Computed values

| compound | functional | result |
|---|---|---|
| B-doped a-Ti0.50(Si,Ge)0.50/Si0.5Ge0.5 contact (sample 3, dopant on Ge site 3 in plane 3, with 2 Ge and 2 Si neighbors) | HSE06 + spin-orbit coupling | segregation energy with respect to a bulk site -0.412 eV; change in n-type Schottky barrier height 0.439 eV |
| O hopping along Si³⁺-O-Si⁴⁺ at a Si(001)/SiO2 interface, model A (across 12: Si-O-Si 140°) | PET-MAD (a learned potential) | site energy difference (final site minus initial site) 0.000 eV; migration barrier Em 0.691 eV |
| antimony dopant on germanium site 5 (surrounded by 2 Ti, 2 Ge and 2 Si) in an amorphous Ti0.50(Si,Ge)0.50 contact layer on Si0.5Ge0.5 (wide sample 9) | PET-MAD (a learned potential, unrelaxed) | segregation energy with respect to a bulk site -0.649 eV |
| Σ5(310) grain boundary in Mo with B at interstitial site 1 and a vacancy at the tight site | PET-MAD (a learned potential) | E_seg per defect -2.97 eV; grain-boundary energy γGB -1.71 J/m^2; excess volume 0.430 Å |
| site-to-site hopping of beryllium along the Si⁰–Si²⁺–O linkage at the SiO2/Si(001) boundary (model A, entry 15, Si–Si bond of 2.34 Å, Si–O–Si bond angle of 138°) | PET-MAD (a learned potential) | site energy difference (final site minus initial site) 1.30 eV; migration barrier Em 1.35 eV |
| O on Fe(110) under +2% strain | the mean of r2SCAN and BEEF-vdW | adsorption energy ΔE_O at θ = 1/4 ML -3.45 eV; O adsorption energy (θ = 1/4 → 1/2 ML) -2.37 eV; differential O adsorption energy from 1/2 to 1 ML -1.43 eV; adsorbate-induced work function change at 1/4 ML 0.56 eV; perpendicular O–substrate stretch at θ = 1/4 ML 465 cm^-1; surface–subsurface layer swap energy with adsorbed O 0.00 eV atom⁻¹ |
| Ru (10-11) grain boundary with O at interstitial site 2 | r2SCAN (our DFT code, on a learned potential's structure) | specific resistance γR 0.5623 fΩ m² |
| Cu Σ13(510) GB (structure 2) with two vacancies (one at the loose site, one at the tight site) | LDA (VASP, on a learned potential's structure) | E_seg per defect -1.17 eV; grain-boundary energy γGB 1.32 J/m^2 |
| Σ3(111) molybdenum grain boundary containing oxygen in interstice 1 and carbon in interstice 3 | LDA (SIESTA, on a learned potential's structure, single-ζ) | specific resistance γR 1.612 fΩ m² |
| Ru (20-21) GB co-doped with C (interstitial position 1) and S (large-volume substitutional position) | DFT-r2SCAN | E_seg per defect -1.17 eV; grain-boundary energy γGB -0.548 J/m^2; excess volume 1.03 Å; specific resistance γR 0.9584 fΩ m² |
| Ga substituting for Si in plane 3 (site 1, 4 Si neighbors) at the a-Ti0.50Si0.50/Si interface, sample 1 | HSE06 + spin-orbit coupling | segregation energy with respect to a bulk site -1.43 eV; change in n-type Schottky barrier height 0.230 eV |
| Σ13(510) grain boundary in Mo with O in hole 1 and O in hole 2 and O for its roomy atom | PET-MAD (a learned potential) | E_seg per defect -2.50 eV; excess volume 1.53 Å |
| O on Ru(0001) under -2% strain | BEEF-vdW (VASP) | adsorption energy ΔE_O at θ = 1/4 ML -2.62 eV; O adsorption energy (θ = 1/4 → 1/2 ML) -2.05 eV; differential O adsorption energy from 1/2 to 1 ML -1.37 eV; adsorbate-induced work function change at 1/4 ML 0.39 eV; perpendicular O–substrate stretch at θ = 1/4 ML 487 cm^-1 |
| sample 4 of the junction between Si0.5Ge0.5 and amorphous Ti0.33(Si,Ge)0.67 with Al in place of Ge (atomic layer 3, site 4, first coordination shell: 1 Ti, 1 Ge, 3 Si) | HSE06 (VASP, unrelaxed) | segregation energy with respect to a bulk site -0.782 eV; change in n-type Schottky barrier height 0.609 eV |
| O on a monolayer Re skin over a Cu interlayer on Re(0001) | the mean of r2SCAN and BEEF-vdW | adsorption energy ΔE_O at θ = 1/4 ML -3.57 eV; O adsorption energy (θ = 1/4 → 1/2 ML) -3.53 eV; differential O adsorption energy from 1/2 to 1 ML -3.04 eV; adsorbate-induced work function change at 1/4 ML -0.13 eV; perpendicular O–substrate stretch at θ = 1/4 ML 511 cm^-1; surface–subsurface layer swap energy with adsorbed O -0.072 eV atom⁻¹ |
| Cu Σ17(530) GB (configuration 2) with S substituting for Cu at the loose site | PET-MAD (a learned potential) | E_seg per defect -0.513 eV; grain-boundary energy γGB 1.06 J/m^2; excess volume 0.828 Å |
| P-doped a-Ti0.50(Si,Ge)0.50/Si0.5Ge0.5 contact sample 12 (dopant on Si site 2, plane 3, coordination: 2 Ge + 2 Si) | PET-MAD (a learned potential, unrelaxed) | segregation energy with respect to a bulk site -0.0624 eV |
| Mo Σ3(112) grain boundary with C substituted at the loose site (2× supercell) | PET-MAD (a learned potential) | E_seg per defect 1.05 eV; excess volume 0.592 Å |
| O/Ru/Ru/Os(0001) at -2% strain | r2SCAN (our DFT code, four layers) | adsorption energy ΔE_O at θ = 1/4 ML -2.93 eV; O adsorption energy (θ = 1/4 → 1/2 ML) -2.35 eV; adsorbate-induced work function change at 1/4 ML 0.16 eV; perpendicular O–substrate stretch at θ = 1/4 ML 504 cm^-1 |
| Σ3(111) grain boundary in copper with oxygen segregated to interstitial site 3, in a 3-fold cell | LDA (SIESTA, unrelaxed, minimal basis) | specific resistance γR 0.7593 fΩ m² |
| Σ5(310) W tilt boundary decorated with Si at the open substitutional site | r2SCAN (our DFT code, on a learned potential's structure) | specific resistance γR 2.217 fΩ m² |
| B for Si in plane 2 (site 4, with 1 Hf and 4 Si as neighbours) at a contact of amorphous Hf0.50Si0.50 on Si, sample 1 | r2SCAN (VASP, relaxed, spin orbit: False) | segregation energy with respect to a bulk site -0.592 eV; change in n-type Schottky barrier height 0.319 eV; volume expansion caused by the dopant -10.3 Å3 |
| boron diffusion via the Si²⁺–O–Si⁴⁺ bridge (across site 21, ∠Si–O–Si = 148°) in Si(001)/SiO2 interface model A | PET-MAD (a learned potential) | site energy difference (final site minus initial site) 0.525 eV; migration barrier Em 1.26 eV |
| Σ17(334) grain boundary in W with Cl in hole 1 and Cl in hole 3 and its tight atom taken out | PET-MAD (a learned potential) | E_seg per defect -2.90 eV; grain-boundary energy γGB -0.692 J/m^2; excess volume 1.29 Å |
| P hopping along O-Si⁴⁺-O in amorphous SiO2, model B (around 140: Si-O-Si 164° and 145°) | PET-MAD (a learned potential) | site energy difference (final site minus initial site) -0.168 eV; migration barrier Em 0.385 eV |
| platinum diffusion via O-Si⁴⁺-O around site 1 in amorphous SiO2 model A (Si-O-Si bond angles of 119° and 138°) | PET-MAD (a learned potential) | site energy difference (final site minus initial site) 0.332 eV; migration barrier Em 1.53 eV |
| substitutional Sn on Si site 3 (4 Ti and 2 Si neighbors) in layer 1 of the a-Ti0.50Si0.50/Si interface (sample 7) | PET-MAD (a learned potential, unrelaxed) | segregation energy with respect to a bulk site -0.158 eV |
| reaction of H3Si–OH with HF and CH3OH | CCSD(T) at the basis limit | energy barrier 0.026 eV; ΔE_rxn -0.439 eV |
| oxygen on Pt(111) at -4.5% strain | PET-MAD (a learned potential) | adsorption energy ΔE_O at θ = 1/4 ML -1.73 eV; O adsorption energy (θ = 1/4 → 1/2 ML) -0.681 eV; differential O adsorption energy from 1/2 to 1 ML 0.759 eV; perpendicular O–substrate stretch at θ = 1/4 ML 509 cm^-1 |
| Ru (10-11) grain boundary with B at interstitial site 1 | DFT-r2SCAN | E_seg per defect -1.22 eV; grain-boundary energy γGB -0.914 J/m^2; excess volume 0.516 Å; specific resistance γR 0.5561 fΩ m² |
| Σ3(110) twist grain boundary in Mo with S substituted at both the loose site and the tight site | LDA (SIESTA, on a learned potential's structure, basis: double-ζ polarised, mesh ang: 32, reach ang: 12, transmission mesh ang: 130) | specific resistance γR 0.8849 fΩ m² |
| Ge jump along Si³⁺–(NH)_O–Ge_Si (Ge replacing Si⁴⁺) at the SiO2/Si(110) interface (model C, across, no. 3, θ(Si–O–Si) = 130°, strain ε = +1.0%) | PET-MAD (a learned potential) | defect formation energy relative to the atom in c-Si 4.10 eV; site energy difference (final site minus initial site) -1.31 eV |